Simulation summary

According to r2SCAN+U, Tl$_{2}$Ba$_{5}$Mn$_{5}$(SO$_{4}$)$_{12}$ (space group P1, No. 1) has a bulk modulus K of 36 GPa.